DFT results

At the rev-vdW-DF2 level, the reaction MoCl4* → MoCl3* + Cl* on Mo(111) (remark: this method puts whole depositions too far uphill) shows a ΔE_r (each adsorbed species calculated separately) of -2.11 eV. According to hybrid DFT (HSE06), N on O's site in amorphous In-Ga-Zn oxide (In:Ga:Zn = 2:3:1) (at an O site originally bonded to Ga at 1.86 Å, Ga at 2.06 Å, In at 2.20 Å, In at 2.23 Å) (remark: a learned potential made the glass; not checked against measurements, and a related check on crystals missed; one site in one model) has a reaction energy E_r for occupying the vacant O site from ½N2 (charge state going from 0 to -1, electron chemical potential at the CBM, negative if downhill) of -0.81 eV and a reaction energy E_r for occupying the vacant O site from ½N2 (charge state going from +2 to -1, electron chemical potential at the CBM, negative if downhill) of -1.23 eV. At the LAK on r2SCAN geometries level, a Zn atom (neighbours O at 1.88, 1.88, 2.00 and 2.30 Å; H at 1.72 Å; nearest metal In at 3.16 Å; 1.72 Å from the defect) at interstitial H (charge 0; as H on metal; nearest metals Zn at 1.7 Å, In at 1.8 Å, Zn at 2.7 Å, Ga at 3.3 Å and In at 3.4 Å) in In-Ga-Zn oxide (amorphous, 1:1:2 metal atomic ratio) (remark: a learned potential made the glass; the structure isn't a minimum in HSE06; the isotropic part lacks core polarization; this form is never the stable one in HSE06) shows a contact hyperfine coupling to the Zn-67 nucleus of -32.8 MHz, a smallest-magnitude principal component of the zinc-67 hyperfine interaction of -14.2 MHz, a ⁶⁷Zn hyperfine coupling A_yy (intermediate-magnitude principal value) of -36.7 MHz and a zinc-67 principal hyperfine parameter A of largest magnitude of -47.4 MHz. According to r2SCAN+rVV10 + SOC, Na-for-Sn substitution in a freestanding 1T-phase SnS2 monolayer (remark: the same atoms are lower as another defect; such values missed their lab check) has a transition level ε(0/-) measured from the VBM of 1.24 eV, a transition level ε(0/-) measured down from the CBM of 0.71 eV and a vacuum-aligned ε(0/-1) of -5.87 eV. According to rev-vdW-DF2, the Al monomer on monolayer MoS2 (remark: the same calculation in r2SCAN+rVV10 missed its lab check on metal adatoms) has an energy of adsorption from the free atom (negative for stable adsorption) of -1.520 eV. According to HSE06-D3//r2SCAN+rVV10, RuCpEt(CO)2 adsorbed on Si0.5Ge0.5(100)-(2×1), with one H on each dimer atom (coverage 0.82 per nm², intact) (remark: not checked against measurements; one random arrangement of the alloy) has an adsorption energy, defined as E(adsorbate/surface) − E(surface) − E(free adsorbate) of -0.66 eV. According to DFT (r2SCAN), the 24 In atoms in amorphous InGaZnO4 of low density (5.24 g/cm³) (defect-free, quenched sample 5) (remark: not checked against measurements; a learned potential made the glass) has a site-to-site standard deviation of the initial-state indium 1s core-level shift of 0.29 eV, a lowest In 1s core-electron binding energy (CEBE) shift from the site average in the initial-state picture of -0.66 eV and an initial-state E_B,max − ⟨E_B⟩ for the In 1s level of these atoms of 0.53 eV. According to RPBE//r2SCAN+rVV10, the etch step (*Ge)(*Si)(*SiH)SiH + H(g) → (*Si)(*SiH)SiH2 + *Ge• (H• breaking the Si-Ge back bond, from the Si side; Ge in place of one of the site's Si neighbours) on Si(100)-(2×1):H with one H on each dimer atom (1.18 nm² cell) (remark: not checked against measurements) has a reaction energy from the separated reactants to the product of -1.03 eV. According to HSE06 on r2SCAN geometries, a Zn atom (bonded to 3 O; to 4 O without the defect; 2.64 Å from the defect) at an O vacancy (charge +2; the missing O was bonded to 1 Ga and 2 Zn; nearest metals Zn at 2.3 Å, Zn at 2.6 Å, Zn at 2.7 Å, Zn at 2.7 Å and Ga at 3.1 Å) in a-Ga-Zn-O (cation ratio Ga:Zn = 1:5) (remark: such values missed their lab check; a learned potential made the glass; includes a lasting rearrangement of the glass) has a ⁶⁷Zn quadrupole coupling constant (C_Q) of 54.5 MHz. At the transition-state theory on r2SCAN+rVV10 level, bis(cyclopentadienyl)dihydridomolybdenum adsorbed on amorphous MoO3, OH coverage 4.1 nm⁻² (native MoOx model) (1.46 nm² cell, gas at 10 Pa) (remark: not checked against measurements; one patch of a glass that a learned potential made) shows a lg θ_eq for molecular adsorption at 250 °C, with no reactions considered of 0.0. According to scalar-relativistic r2SCAN, an isolated system of one neutral cadmium atom and one neutral cesium atom (lowest electronic state found, spin-unrestricted) has a ⟨S**2⟩ at r = 3.75 Å of 0.75. At the HSE06 on r2SCAN geometries level, a Ga atom (neighbours O at 1.84, 1.87 and 1.87 Å; nearest metal In at 3.03 Å; 1.81 Å from the defect) with the most spin in its sphere at an O vacancy (charge +1; the missing O was bonded to 2 Ga and 1 Zn; nearest metals Ga at 1.8 Å, Ga at 1.9 Å, Zn at 2.2 Å, Zn at 3.6 Å and Zn at 3.7 Å) in amorphous In-Ga-Zn oxide (In:Ga:Zn = 1:4:1) (remark: a learned potential made the glass; this form is never the stable one in HSE06) shows a spin-up minus spin-down s-electron count in the atomic PAW sphere of 0.070 electrons, a p-projected spin density integrated over the atomic PAW sphere of 0.086 electrons and a d contribution to the atomic spin moment inside the PAW sphere of 0.008 electrons.